First-principles data

With rev-vdW-DF2 on r2SCAN+rVV10 geometries, we obtain for one iridium atom on free-standing monolayer 1H-MoS2 with oxygen in place of one sulfur of the upper face (remark: the same calculation in r2SCAN+rVV10 missed its lab check; a lower state that displaces an atom of the sheet isn't counted) a binding energy (at its deepest site, against the free atom, positive if bound) of 3.47 eV and an energy relative to an adatom on the pristine sheet (at its deepest site) of -0.01 eV.

Calculations on Pd adatom on free-standing monovacancy graphene (one C atom missing) with HSE06+rVV10 on r2SCAN+rVV10 geometries (remark: the same calculation in r2SCAN+rVV10 missed its lab check) yield a binding energy (at its deepest site, against the free atom, positive if bound) of 5.21 eV, an energy relative to the free atom (at the transition state for passing through) of -1.76 eV, an energy relative to an adatom on the pristine sheet (at its deepest site) of -4.03 eV and an energy relative to an adatom on the pristine sheet (at the transition state for passing through) of -0.57 eV.